Relaxed structures from a DFT study of interstitial O near the interface of amorphous SiO2 on amorphous InGaZnO4 (model 2)

They can include metastable forms and reference structures, such as a clean host or a free molecule. Learned potentials proposed many of the starting structures, and made any amorphous part.

A periodic cell (Ga40In40O301Si70Zn40, charge -1, net moment 1 μB), relaxed in HSE06:
491
Lattice="11 11 0 -11 11 0 0 0 26.7144" pbc="T T T"
In -2.68 5.706 0.043
O -7.566 9.007 0.045
In -2.768 16.525 0.014
In -0.031 9.042 0.11
O 3.56 9.06 0.126
Zn -1.758 12.053 0.064
O 6.995 12.382 0.11
In -0.003 20.035 0.087
Zn 9.099 12.236 0.197
O -3.702 3.86 0.48
Zn -0.153 3.619 0.625
Zn -0.285 14.521 0.634
O -3.909 14.773 0.59
O 6.692 6.798 0.722
O -4.298 6.875 0.747
O -5.854 12.965 0.72
Zn -5.077 11.19 0.784
O 6.804 9.385 0.873
Zn 5.902 11.07 0.886
O -4.193 9.436 0.99
O 9.819 10.621 0.959
Ga -8.41 10.489 1.053
O -1.143 10.531 1.074
Ga 2.573 10.563 1.104
Zn 2.645 7.59 1.198
Zn 2.671 18.55 1.21
O -1.203 7.814 1.396
O -1.205 18.918 1.398
Zn -7.67 13.18 1.525
O -1.397 2.456 1.735
O 3.937 6.271 1.685
O -1.499 13.369 1.694
Zn 2.361 13.614 1.733
O 3.987 17.279 1.734
O 1.499 9.229 1.809
O -6.713 10.78 1.783
O 4.269 11.046 1.78
O 1.449 20.209 1.785
O 0.986 15.1 2.036
O -1.978 16.304 2.01
O 0.812 4.515 2.092
O -2.05 5.328 2.055
O -9.141 11.968 2.051
O 1.676 11.901 2.16
Zn -0.25 0.821 2.286
Zn -0.204 6.416 2.287
In -2.464 9.217 2.303
In 8.503 9.274 2.26
Zn -0.299 17.538 2.326
Zn -0.425 11.779 2.459
In -3.054 3.435 2.574
In 5.699 6.643 2.59
In -5.242 6.659 2.616
In -3.089 14.367 2.596
O 1.497 17.858 2.92
O 1.55 6.929 2.959
O 3.529 14.384 2.989
In 2.781 5.24 3.106
O -7.533 14.309 3.053
In 2.87 16.303 3.228
O 7.447 7.638 3.426
O 6.636 13.047 3.382
O -3.523 7.64 3.486
Ga -6.393 10.224 3.488
Ga 4.577 10.305 3.466
O 8.927 10.838 3.514
O -4.366 13.018 3.476
Ga 1.662 8.651 3.625
O -2.059 10.814 3.565
O -4.253 16.062 3.635
Ga 1.642 19.613 3.614
O -4.245 5.077 3.674
O 3.559 8.806 3.742
In 0.104 3.633 3.799
Ga -2.49 5.995 3.793
O -7.473 8.753 3.775
O 6.37 10.211 3.761
In 0.099 14.652 3.847
Ga -2.534 16.977 3.756
O -4.618 10.164 3.867
Zn 4.836 13.437 4.018
O 0.233 1.645 4.099
Zn -8.99 11.886 4.136
Zn -6.15 13.437 4.103
O 0.165 12.672 4.229
Zn 1.934 11.861 4.269
O -1.831 4.038 4.375
O 4.434 6.263 4.404
O -0.901 6.673 4.403
Ga 7.396 11.679 4.395
O -1.851 15.031 4.356
O -0.936 17.65 4.375
O -7.086 11.626 4.492
Ga -3.618 11.638 4.462
O 3.887 11.662 4.51
O 4.444 17.277 4.45
O -10.046 10.047 4.579
O 0.95 10.049 4.63
Zn 10.156 11.173 5.045
O 1.546 4.663 5.095
Zn 6.877 8.685 5.095
O 1.555 15.681 5.095
Zn -4.112 8.665 5.165
Zn -0.889 11.115 5.154
Ga -5.263 16.171 5.325
Ga 5.749 16.157 5.338
Ga 3.72 7.719 5.44
Ga -7.3 7.737 5.478
O 1.756 18.801 5.544
O 1.798 7.818 5.574
O 8.657 12.347 5.627
O -6.412 14.684 5.648
O 4.577 14.674 5.609
O -2.365 12.326 5.685
O -5.987 9.019 6.02
O 5.035 9.015 5.98
Ga 2.775 3.655 6.136
In 0.275 6.355 6.085
O 6.638 6.731 6.139
O -2.691 9.568 6.138
O 8.275 9.561 6.113
Ga 2.783 14.652 6.144
In 0.235 17.375 6.101
O -4.377 6.732 6.176
O -4.836 11.976 6.301
O 6.188 11.978 6.254
O -8.625 12.841 6.269
O 2.341 12.851 6.27
In -1.981 3.255 6.375
O -3.942 4.234 6.42
In -1.994 14.244 6.379
O -3.939 15.236 6.406
Ga 1.091 20.518 6.433
Ga 1.119 9.502 6.473
In -6.697 11.078 6.521
In 4.342 11.064 6.517
O -0.001 0.011 6.867
O 0.014 10.991 6.931
O 3.958 6.694 7.035
O -1.444 5.322 7.098
O -1.448 16.326 7.081
O 3.92 17.71 7.057
Ga -3.255 5.801 7.332
O -8.322 9.911 7.274
O 2.711 9.927 7.284
Zn -3.15 11.392 7.314
Zn 7.887 11.385 7.251
Zn -4.85 13.716 7.279
Zn 6.169 13.696 7.276
Ga -3.263 16.8 7.321
Ga 0.901 1.512 7.383
O -0.13 3.026 7.364
Ga 0.886 12.52 7.406
O -0.15 14.03 7.383
O -0.136 19.357 7.437
Zn -5.471 7.743 7.523
Zn 5.55 7.755 7.494
O -0.116 8.355 7.465
Ga -1.934 8.845 7.598
Ga -1.957 19.842 7.57
O 2.806 4.136 7.903
O 2.802 15.136 7.907
O -2.953 13.293 8.147
O 8.06 13.276 8.126
O 1.055 6.115 8.167
O 1.034 17.117 8.177
O -2.784 18.399 8.348
Ga 2.956 5.969 8.364
O -2.771 7.4 8.359
Ga 2.935 16.968 8.382
Zn -0.077 4.547 8.57
O -6.602 11.625 8.608
O 4.421 11.633 8.6
Zn -0.092 15.55 8.585
O -2.629 10.122 8.811
O 8.379 10.124 8.785
Zn -7.678 13.523 8.876
Zn 3.328 13.522 8.879
O -5.598 14.085 9.021
O 5.409 14.087 9.009
O -3.822 5.274 9.078
O -5.593 8.737 9.093
O 5.422 8.742 9.07
O -9.365 12.479 9.075
O 1.638 12.489 9.09
O -3.824 16.273 9.072
Ga 0.649 7.828 9.228
In -7.466 9.714 9.172
In 3.554 9.719 9.18
Ga 0.636 18.836 9.221
O 2.558 7.758 9.557
O 2.544 18.752 9.564
Ga -2.395 2.708 9.803
O 4.147 5.767 9.824
Ga -2.3 6.199 9.825
Ga -2.398 13.715 9.819
O 4.145 16.767 9.824
Ga -2.313 17.205 9.828
Ga -5.358 15.673 9.924
Ga 5.641 15.673 9.918
Zn -1.174 10.588 10.042
Zn 9.826 10.588 10.023
O 0.489 20.588 10.04
O -1.509 4.399 10.126
O 0.481 9.577 10.066
O -1.514 15.409 10.138
O -1.047 1.52 10.195
O -0.683 7.085 10.248
O -1.05 12.522 10.212
O -0.702 18.105 10.243
In -3.963 8.989 10.293
In 7.047 8.995 10.276
In -5.714 12.363 10.403
In 5.301 12.372 10.399
Ga 0.686 1.998 10.53
Ga 0.685 12.996 10.547
O 1.049 3.786 10.918
O -7.303 13.634 10.861
O 3.71 13.645 10.858
O 1.041 14.786 10.933
Ga 3.665 7.08 11.146
O -7.535 10.552 11.065
O 3.468 10.557 11.069
O -3.644 13.176 11.112
O 7.361 13.166 11.102
Ga 3.667 18.082 11.147
O -3.143 7.156 11.179
O -3.152 18.159 11.186
O -4.906 10.657 11.299
O 6.092 10.653 11.288
O -2.287 9.752 11.543
O 8.713 9.755 11.527
Ga 2.751 3.896 11.694
In -9.452 10.102 11.744
Ga 2.749 14.893 11.694
O 5.921 15.76 11.747
In 1.554 10.101 11.755
O -5.077 15.765 11.754
Zn -0.421 4.683 11.906
O -5.74 7.863 11.899
O 5.256 7.863 11.904
Zn -0.431 15.679 11.926
O 0.909 1.092 12.107
O 0.922 12.094 12.124
In -1.36 7.957 12.245
O 2.983 5.67 12.261
O 2.671 8.252 12.29
O 2.981 16.669 12.258
In -1.371 18.962 12.252
O 2.671 19.255 12.296
In -3.369 11.424 12.429
In 7.618 11.41 12.434
Zn -4.089 14.402 12.687
Zn 6.922 14.401 12.671
O -0.254 6.311 12.847
In -4.334 6.435 12.762
In -6.631 9.641 12.75
In 4.373 9.642 12.755
O -0.259 17.318 12.846
In -4.341 17.442 12.777
Zn 1.434 7.042 13.189
Zn 1.438 18.031 13.179
O 0.286 9.056 13.315
O 0.271 20.071 13.294
O 2.632 3.407 13.468
O -4.803 12.828 13.499
O 6.195 12.839 13.491
O 2.63 14.406 13.468
O -0.657 3.448 13.614
O -2.923 4.722 13.562
O -0.665 14.456 13.641
O -2.932 15.723 13.582
O -2.863 7.585 13.824
O -8.592 10.489 13.802
O 2.432 10.464 13.812
O -2.865 18.59 13.847
In 0.967 2.108 13.879
O 8.913 11.634 13.909
O -2.039 11.703 13.868
In 0.962 13.118 13.897
O -5.44 10.472 14.18
O 5.584 10.482 14.172
In 3.458 5.088 14.283
In 3.475 16.082 14.274
O -5.718 6.212 14.42
O 5.269 6.214 14.437
Si 1.124 9.844 14.493
Si 1.106 20.851 14.48
Si -1.816 4.082 14.583
Si -1.835 15.075 14.609
Si -5.39 11.978 14.754
Si 5.617 11.989 14.75
O -10.864 11.048 15.023
O 0.158 11.058 15.006
O 2.156 6.498 15.093
O 2.167 17.488 15.076
Si 9.502 10.931 15.196
Si -1.48 10.967 15.153
O -6.831 12.547 15.238
O 4.166 12.534 15.231
O -2.032 9.477 15.342
Si -2.849 8.102 15.352
O 8.998 9.426 15.428
Si -2.861 19.075 15.388
O -2.661 3.003 15.454
O -2.7 14.005 15.474
O -6.983 8.224 15.61
O 4.007 8.225 15.64
O 1.639 2.445 15.729
O -1.127 5.008 15.747
Si -5.706 7.234 15.71
Si 5.281 7.232 15.73
O 1.653 13.447 15.745
O 1.421 19.893 15.736
O -4.41 8.152 15.805
O 6.571 8.16 15.814
O 1.421 8.905 15.769
O -1.145 15.979 15.79
O -4.402 12.107 16.047
O 6.592 12.15 16.049
Si 2.511 18.757 16.037
Si 2.503 7.757 16.068
Si -7.838 13.406 16.136
Si 3.179 13.405 16.141
O 3.86 3.985 16.175
O 3.891 14.978 16.16
O -2.156 7.214 16.485
O 9.16 11.745 16.54
O -1.816 11.757 16.511
Si -3.026 12.818 16.51
Si 7.982 12.841 16.507
O -2.243 18.139 16.529
O -5.907 6.222 16.956
O 5.074 6.217 16.977
Si -1.593 5.832 17.062
Si -1.615 16.787 17.115
Si 4.664 4.727 17.434
Si 4.651 15.747 17.428
O 2.533 7.487 17.644
O 2.534 18.499 17.613
O -7.837 12.927 17.665
O 3.202 12.94 17.676
O -5.042 14.886 17.796
O -2.74 5.053 17.889
O 5.921 14.911 17.88
O -3.058 13.351 18.033
O 7.952 13.419 18.015
O -2.698 15.98 18.004
O -0.44 6.202 18.135
O -0.447 17.201 18.153
O 0.726 0.792 18.404
O 0.791 11.769 18.415
Si -3.591 3.843 18.518
Si -3.609 14.769 18.543
O 3.615 15.846 18.633
O 3.699 4.768 18.697
Si 2.064 12.746 18.798
Si -8.995 12.768 18.772
O 1.394 3.196 19.216
Si 2.597 7.871 19.213
O -1.108 9.786 19.247
Si 2.576 18.922 19.17
O 1.447 14.16 19.273
O -1.153 20.785 19.256
O -8.02 9.464 19.395
O 3.017 9.404 19.474
Si -0.107 11.044 19.566
Si 10.84 11.056 19.558
Si -0.154 6.546 19.699
Si -0.136 17.552 19.709
O 1.159 7.473 19.807
O 1.144 18.523 19.772
O 3.694 6.997 19.998
O 2.935 12.032 19.967
O -8.135 12.078 19.962
O 3.659 18.063 19.984
O -3.599 3.925 20.125
O -3.739 14.777 20.144
Si 3.79 16.472 20.124
Si 3.789 5.406 20.188
O -1.072 1.135 20.367
O -1.306 7.444 20.414
O -1.017 12.134 20.361
O -1.284 18.438 20.446
O 0.055 5.123 20.46
Si -8.455 10.588 20.489
Si 2.59 10.561 20.533
O 0.133 16.136 20.47
Si 1.207 3.989 20.614
Si -1.698 9.006 20.588
O -10.048 10.479 20.592
O 0.994 10.478 20.623
Si 1.276 14.995 20.648
Si -1.691 19.998 20.612
O 5.251 16.24 20.673
O -3.288 9.088 20.934
O -5.825 16.121 20.893
O 2.571 4.768 21.012
O 7.722 9.05 20.975
O 2.653 15.771 21.018
Si -4.496 4.511 21.343
Si -4.511 15.385 21.435
O 0.941 2.853 21.721
O -1.151 9.971 21.824
O 9.842 9.984 21.843
Si -1.552 11.585 21.8
Si 9.422 11.598 21.82
O 1.014 13.884 21.785
O -7.825 10.406 21.929
O 7.804 11.533 21.938
O -3.168 11.561 21.895
O 3.214 10.421 21.989
O -3.723 5.605 22.207
O -5.334 9.99 22.239
Si -3.741 10.049 22.196
Si 7.278 10.004 22.239
O 5.929 14.305 22.236
O -3.6 16.483 22.154
O 5.686 9.896 22.3
O -4.966 14.225 22.454
O -0.944 1.54 22.96
Si -6.622 10.623 22.963
Si 4.443 10.639 22.994
O -0.891 12.493 22.95
Si 0.457 2.347 23.167
O 4.864 12.165 23.249
Si 0.512 13.272 23.182
O -6.308 12.158 23.309
O -1.535 4.939 23.394
O -2.168 7.406 23.422
O -1.376 15.952 23.381
O -2.177 18.357 23.376
Si -2.826 5.922 23.514
Si -2.739 16.835 23.471
Si 5.342 13.659 23.57
O -3.187 9.705 23.677
O 7.856 9.682 23.724
Si -5.805 13.63 23.687
O 1.477 12.255 24.007
O -9.583 12.355 24.014
O -7.149 14.508 24.021
O 0.485 3.649 24.109
O 0.633 6.294 24.154
O 4.013 14.413 24.157
O 0.489 14.484 24.226
O -7.059 9.874 24.305
O 0.923 16.993 24.287
Si -0.322 4.996 24.435
Si -2.152 8.692 24.413
O 4.039 10.018 24.415
Si -2.133 19.604 24.407
Si -0.236 15.88 24.498
O 3.055 7.559 24.646
O 6.491 13.755 24.713
O 3.221 18.33 24.729
O -3.512 16.517 24.824
O -3.568 5.671 24.893
O -0.748 9.262 24.887
O -0.708 20.118 24.879
O -4.886 13.625 25.032
Si 1.828 6.642 25.192
Si -6.995 8.632 25.317
Si 3.998 8.7 25.343
O 5.538 8.192 25.447
Si 2.065 17.38 25.364
Si 3.287 3.871 25.497
O -5.419 8.324 25.501
Si 1.317 1.416 25.649
O 2.371 5.164 25.594
Si 1.325 12.304 25.636
Si 3.53 14.566 25.69
O -2.848 8.19 25.818
O -2.862 19.07 25.777
O 2.803 15.989 25.89
O -0.807 4.967 26.001
O -0.83 15.878 26.025
O -0.105 1.976 26.184
O 2.482 2.56 26.152
O 1.644 10.854 26.234
O -9.351 10.954 26.221
O -0.084 12.863 26.186
O 2.464 13.41 26.232
O -3.538 11.634 26.308
Si 6.402 13.842 26.333
O -6.436 15.193 26.43
O 1.241 7.33 26.518
Si 6.718 8.141 26.531
Si -4.259 8.245 26.595
Si -5.198 14.143 26.553
O 4.82 14.2 26.634
O 1.313 18.138 26.572

A periodic cell (Ga40In40O301Si70Zn40, charge -2), relaxed in HSE06:
491
Lattice="11 11 0 -11 11 0 0 0 26.7144" pbc="T T T"
In -2.642 5.646 0.043
In -2.77 16.415 0.013
In -0.027 20.055 0.023
In -0.006 8.974 0.092
O -7.51 9.086 0.078
O 3.548 9.084 0.077
O -3.462 12.032 0.05
O 6.942 12.329 0.083
Zn -1.61 12.021 0.15
Zn 9.007 12.159 0.161
O -5.815 12.774 0.272
Zn -0.188 3.454 0.543
O -3.666 3.802 0.46
O 3.605 3.878 0.628
Zn -0.195 14.544 0.649
O -3.78 14.607 0.577
O -4.283 6.8 0.722
O -4.223 17.745 0.723
O 6.764 9.309 0.908
Zn -5.102 11.031 0.865
Zn 5.88 10.993 0.858
O -4.22 9.343 1.002
Ga -8.485 10.528 1.001
O 9.766 10.579 0.953
O -1.061 10.465 1.109
Ga 2.572 10.541 1.113
Zn 2.686 7.628 1.177
Zn 2.671 18.608 1.242
O -1.193 18.904 1.348
O -1.201 7.746 1.352
Zn -7.415 13.096 1.466
O 4.077 6.392 1.582
O -1.432 2.384 1.692
O 3.988 17.315 1.72
O 1.507 9.186 1.808
O -6.792 10.922 1.848
O 4.269 11.019 1.786
Zn 2.459 13.573 1.755
O 1.444 20.232 1.793
O -9.181 12.06 1.851
O -1.283 13.414 1.873
O 0.775 4.397 2.002
O 1.106 15.091 2.037
O -1.926 16.271 2.009
O -2.027 5.288 2.053
O 1.708 11.886 2.179
Zn -0.305 0.798 2.291
Zn -0.166 6.377 2.262
In -2.437 9.168 2.278
In 8.528 9.254 2.257
Zn -0.286 17.555 2.305
In 2.832 4.948 2.366
Zn -0.353 11.694 2.519
In -3.024 3.403 2.581
In -5.231 6.632 2.605
In 5.773 6.674 2.623
In -3.017 14.342 2.621
O 1.644 6.781 2.85
O 3.644 14.401 2.945
O 1.502 17.859 2.915
O -7.681 14.09 3.244
In 2.865 16.285 3.191
O 7.524 7.634 3.443
O -4.372 13.008 3.433
O 6.669 13.028 3.396
O -3.504 7.627 3.469
Ga -6.46 10.236 3.531
Ga 4.601 10.278 3.47
O -2.069 10.774 3.547
O 8.957 10.846 3.498
Ga 1.685 8.51 3.611
O -4.184 16.039 3.631
Ga 1.592 19.608 3.623
O -4.223 5.066 3.67
O 3.568 8.787 3.727
In 0.154 3.683 3.842
Ga -2.469 5.977 3.781
O -7.518 8.76 3.779
O -4.663 10.166 3.832
O 6.396 10.191 3.765
Zn -8.8 12.342 3.814
In 0.101 14.546 3.764
Ga -2.48 16.952 3.759
Zn 4.874 13.418 4.03
O 0.328 1.662 4.064
Zn -6.088 13.437 4.231
Zn 1.955 11.771 4.298
O 0.203 12.598 4.301
O -1.807 4.015 4.375
O 4.608 6.329 4.395
O -0.858 6.641 4.361
Ga -3.621 11.612 4.407
Ga 7.439 11.658 4.394
O -1.801 15.008 4.378
O 4.455 17.266 4.434
O -0.9 17.639 4.373
O -7.126 11.649 4.514
O 3.908 11.641 4.507
O 0.945 9.961 4.585
O 0.736 20.869 4.621
Zn 10.242 11.187 5.027
Zn -4.139 8.665 5.139
Zn 6.904 8.668 5.108
O 1.566 15.616 5.056
Zn -0.921 11.065 5.172
O 1.412 4.595 5.286
Ga -5.207 16.202 5.33
Ga 5.757 16.15 5.331
Ga 3.762 7.678 5.398
Ga -7.297 7.716 5.476
O 1.822 7.759 5.526
O 8.711 12.33 5.623
O 4.597 14.656 5.615
O 1.793 18.743 5.584
O -2.401 12.305 5.657
O -6.381 14.735 5.697
O -6.002 9.023 6.003
O 5.05 9.009 5.971
In 0.296 6.305 6.083
O -2.701 9.563 6.112
O 8.274 9.556 6.147
Ga 2.793 14.62 6.125
In 0.277 17.324 6.077
Ga 2.796 3.706 6.185
O -4.358 6.731 6.156
O 6.701 6.745 6.183
O 6.214 11.969 6.249
O -4.897 12.007 6.298
O 2.382 12.812 6.293
In -1.951 3.237 6.39
O -3.924 4.227 6.41
Ga 1.136 9.457 6.43
In -1.971 14.216 6.378
O -3.898 15.24 6.41
Ga 1.07 20.49 6.441
In 4.368 11.043 6.511
In -6.792 11.151 6.547
O -8.496 12.876 6.454
O -10.969 11.024 6.894
O 0.032 10.954 6.91
O 3.967 6.694 7.027
O -1.435 5.303 7.101
O -1.407 16.307 7.092
O 3.965 17.673 7.059
Zn 7.918 11.37 7.242
Ga -3.246 5.794 7.317
O -8.337 9.894 7.291
O 2.716 9.902 7.263
Zn -3.213 11.386 7.286
Zn -4.855 13.745 7.284
Zn 6.178 13.69 7.26
Ga -3.217 16.79 7.347
Ga 0.942 1.498 7.43
O -0.111 8.335 7.434
Ga 0.903 12.482 7.396
O -0.142 13.988 7.399
O -0.141 2.98 7.456
Zn -5.458 7.758 7.5
Zn 5.558 7.755 7.488
O -0.125 19.346 7.479
Ga -1.927 8.84 7.566
Ga -1.941 19.83 7.59
O 2.802 15.11 7.889
O 2.827 4.173 7.963
O -2.95 13.276 8.136
O 8.061 13.262 8.129
O 1.061 6.125 8.198
O 1.061 17.102 8.189
O -2.758 7.398 8.342
Ga 2.977 6.001 8.385
Ga 2.954 16.938 8.367
O -2.747 18.385 8.391
Zn -0.042 4.541 8.584
O -6.594 11.608 8.646
O 4.427 11.619 8.591
Zn -0.067 15.533 8.574
O -2.626 10.12 8.779
O 8.389 10.115 8.805
Zn -7.681 13.519 8.878
Zn 3.33 13.499 8.863
O -5.587 14.084 9.038
O 5.415 14.079 8.997
O -3.828 5.281 9.066
O -5.583 8.722 9.09
O 5.431 8.736 9.072
O -9.351 12.45 9.139
O 1.641 12.461 9.091
O -3.787 16.245 9.093
Ga 0.65 7.817 9.213
In -7.455 9.703 9.181
In 3.556 9.709 9.163
Ga 0.648 18.822 9.235
O 2.569 7.756 9.559
O 2.558 18.755 9.586
Ga -2.387 2.701 9.8
O 4.198 5.804 9.829
Ga -2.302 6.197 9.814
Ga -2.39 13.714 9.803
O 4.123 16.734 9.838
Ga -5.34 15.672 9.936
Ga 5.64 15.666 9.904
Ga -2.283 17.189 9.855
O 0.491 9.569 10.043
Zn -1.16 10.583 9.999
Zn 9.835 10.579 10.033
O -1.518 4.4 10.137
O -1.487 15.392 10.144
O 0.485 20.568 10.079
O -1.059 1.51 10.242
O -0.688 7.09 10.246
O -1.05 12.512 10.211
In -3.944 8.998 10.266
In 7.058 8.982 10.278
O -0.665 18.073 10.283
In -5.714 12.363 10.419
In 5.314 12.365 10.382
Ga 0.687 12.989 10.539
Ga 0.676 1.992 10.559
O 3.719 13.631 10.849
O 1.041 3.782 10.936
O -7.292 13.642 10.877
O 1.055 14.773 10.942
O -7.526 10.538 11.086
O 3.469 10.549 11.055
O -3.63 13.184 11.108
O 7.361 13.161 11.101
Ga 3.647 18.075 11.149
Ga 3.689 7.085 11.151
O -3.148 7.161 11.165
O -3.133 18.147 11.206
O 6.094 10.649 11.29
O -4.886 10.652 11.298
O 8.714 9.744 11.541
O -2.265 9.756 11.517
Ga 2.745 3.892 11.701
In 1.557 10.095 11.738
Ga 2.768 14.886 11.688
O 5.924 15.755 11.736
In -9.445 10.102 11.764
O -5.069 15.766 11.772
Zn -0.435 4.68 11.909
O -5.756 7.847 11.9
O 5.274 7.869 11.917
Zn -0.407 15.684 11.927
O 0.903 1.088 12.137
O 0.92 12.085 12.117
In -1.358 7.955 12.226
O 2.989 5.671 12.255
O 2.681 8.252 12.29
O 2.971 16.664 12.266
In -1.36 18.957 12.269
O 2.667 19.249 12.326
In -3.332 11.434 12.394
In 7.628 11.408 12.427
In -4.342 6.435 12.744
In 4.383 9.653 12.741
Zn -4.079 14.398 12.691
Zn 6.917 14.397 12.665
O -0.256 6.311 12.847
In -6.624 9.625 12.757
In -4.328 17.442 12.792
O -0.26 17.306 12.886
Zn 1.437 7.037 13.169
Zn 1.43 18.039 13.211
O 0.284 9.061 13.296
O 0.266 20.066 13.322
O 2.626 3.418 13.48
O -4.787 12.81 13.485
O 6.203 12.836 13.497
O 2.645 14.397 13.466
O -0.661 3.438 13.621
O -2.928 4.714 13.567
O -2.933 15.717 13.606
O -0.662 14.451 13.653
O -2.869 7.587 13.804
O -8.604 10.498 13.825
O 2.428 10.469 13.804
In 0.971 2.109 13.899
O 8.876 11.573 13.95
O -2.042 11.717 13.87
In 0.969 13.115 13.884
O -2.857 18.587 13.875
O -5.458 10.461 14.196
O 5.571 10.48 14.18
In 3.468 5.101 14.276
In 3.463 16.086 14.276
O -5.721 6.208 14.414
O 5.27 6.233 14.446
Si 1.118 9.847 14.478
Si 1.1 20.853 14.502
Si -1.823 4.07 14.585
Si -1.829 15.069 14.625
Si -5.385 11.972 14.743
Si 5.614 11.988 14.751
O 0.153 11.058 14.999
O 2.154 6.5 15.082
O -10.876 11.043 15.053
Si -1.484 10.972 15.148
O 2.172 17.486 15.12
Si 9.493 10.898 15.236
O 4.162 12.537 15.228
O -6.819 12.571 15.217
Si -2.852 8.104 15.33
O -2.04 9.481 15.322
Si -2.868 19.057 15.42
O -2.657 2.981 15.451
O 9.031 9.382 15.501
O -2.692 14.005 15.502
O -6.977 8.225 15.611
O 3.993 8.24 15.645
O 1.651 2.452 15.745
Si -5.705 7.229 15.701
Si 5.273 7.256 15.736
O 1.647 13.449 15.738
O -1.139 4.996 15.754
O -4.409 8.147 15.796
O 6.559 8.19 15.818
O 1.405 8.905 15.754
O -1.137 15.972 15.809
O 1.424 19.896 15.756
O -4.404 12.101 16.041
Si 2.489 7.761 16.057
O 6.578 12.151 16.06
Si -7.819 13.421 16.128
Si 3.172 13.406 16.134
Si 2.522 18.769 16.063
O 3.874 4.002 16.172
O 3.883 14.978 16.162
O -2.15 7.22 16.461
O -1.821 11.748 16.515
Si -3.033 12.808 16.521
Si 7.972 12.833 16.513
O 9.139 11.725 16.57
O -2.322 18.078 16.565
O -5.902 6.218 16.95
O 5.067 6.245 16.986
Si -1.616 5.834 17.054
Si -1.612 16.762 17.141
Si 4.68 4.745 17.428
Si 4.637 15.752 17.43
O 2.502 7.484 17.634
O 2.568 18.562 17.648
O -7.802 12.934 17.656
O 3.188 12.935 17.669
O -5.009 14.923 17.766
O -2.783 5.07 17.867
O 5.892 14.907 17.908
O 7.94 13.432 18.012
O -0.48 6.206 18.142
O -3.089 13.317 18.054
O -2.629 15.923 18.078
O -0.425 17.227 18.14
O 0.764 0.78 18.371
O 0.766 11.774 18.406
Si -3.608 3.852 18.518
Si -3.612 14.745 18.57
O 3.591 15.878 18.623
O 3.72 4.764 18.697
Si -8.978 12.781 18.746
Si 2.045 12.747 18.785
O 1.389 3.211 19.162
Si 2.555 7.883 19.198
Si 2.593 18.95 19.214
O -1.095 20.752 19.201
O -1.157 9.808 19.259
O 1.438 14.166 19.259
O 3.003 9.41 19.457
O -8.018 9.486 19.49
Si 10.852 11.057 19.513
Si -0.131 11.051 19.559
Si -0.189 6.567 19.7
Si -0.124 17.555 19.703
O 1.105 7.522 19.785
O 1.162 18.518 19.795
O 3.622 6.996 20
O 2.909 12.033 19.959
O -8.127 12.117 19.956
O 3.68 18.076 20.01
O -3.587 3.939 20.125
Si 3.784 16.48 20.122
Si 3.777 5.412 20.185
O 9.864 12.132 20.234
O -3.811 14.737 20.164
O 0.066 5.143 20.448
O -1.347 7.46 20.419
O -1.01 12.153 20.372
O -1.277 18.438 20.432
Si 2.567 10.56 20.52
Si -8.463 10.652 20.539
O 0.127 16.133 20.458
Si -1.697 19.998 20.55
Si 1.197 3.981 20.577
Si -1.732 9.026 20.608
O 0.971 10.464 20.601
O -10.06 10.554 20.613
Si 1.274 14.996 20.637
O 5.241 16.21 20.662
O 5.185 5.215 20.877
O 7.706 9.023 20.87
O 2.577 4.723 21.001
O -3.318 9.136 20.975
O 2.644 15.781 21.011
Si -4.501 4.5 21.344
Si -4.557 15.403 21.449
O 0.89 2.818 21.642
Si 9.309 11.632 21.682
O -1.159 9.987 21.837
O 9.779 10.032 21.763
O 7.696 11.517 21.77
Si -1.533 11.608 21.815
O 1.028 13.88 21.772
O -3.146 11.616 21.923
O 3.173 10.43 21.984
O -7.833 10.537 21.988
Si 7.231 9.979 22.123
O -3.759 5.607 22.219
O 5.638 9.852 22.184
Si -3.749 10.119 22.231
O 5.936 14.277 22.221
O -3.578 16.448 22.152
O -5.341 10.144 22.281
O -5.125 14.31 22.475
O -1.141 1.645 22.8
Si 4.44 10.602 22.951
Si -6.633 10.748 23.029
O -0.856 12.5 22.966
Si 0.324 2.307 23.063
O 4.885 12.121 23.233
Si 0.546 13.285 23.184
O -2.212 18.377 23.328
O -1.548 4.965 23.363
O -2.214 7.438 23.398
O -1.347 15.983 23.386
Si -2.837 5.938 23.508
O -6.36 12.27 23.461
Si -2.725 16.845 23.463
O 7.812 9.699 23.615
Si 5.351 13.621 23.554
O -3.192 9.756 23.71
O 1.149 1.164 23.854
Si -5.683 13.685 23.851
O 0.433 3.591 24.018
O 1.512 12.27 24.009
O 0.615 6.265 24.14
O 4.022 14.381 24.137
O 0.53 14.509 24.209
O -7.041 9.925 24.338
O 0.937 17.021 24.298
Si -2.178 19.64 24.343
Si -0.326 4.952 24.399
Si -2.163 8.705 24.412
O 4.08 9.944 24.363
Si -0.21 15.895 24.502
O 3.052 7.506 24.632
O -6.792 14.587 24.606
O 6.498 13.726 24.697
O 3.212 18.389 24.739
O -3.483 16.541 24.824
O -0.751 20.152 24.807
O -3.553 5.683 24.9
O -0.749 9.255 24.884
O -4.427 13.566 24.86
Si 1.833 6.57 25.172
Si 3.999 8.649 25.319
Si -6.988 8.674 25.335
Si 2.082 17.407 25.371
Si 1.11 1.24 25.496
O 2.333 5.08 25.518
O 5.517 8.1 25.476
O -5.424 8.297 25.496
Si 1.364 12.316 25.639
O 8.106 8.151 25.724
Si 3.551 14.578 25.671
Si 3.139 3.722 25.819
O -2.851 8.2 25.814
O 2.249 2.351 25.882
O 2.837 16.009 25.854
O -0.302 1.843 26.033
O -0.797 4.884 25.968
O -0.798 15.859 26.029
O -9.544 10.79 26.138
O 1.66 10.867 26.239
O -0.042 12.891 26.184
O 2.496 13.421 26.23
Si 6.405 13.813 26.318
O 1.267 7.275 26.506
Si 6.726 8.088 26.532
Si -4.39 13.329 26.465
Si -4.263 8.174 26.583
O 4.84 14.225 26.615
O 1.339 18.162 26.582
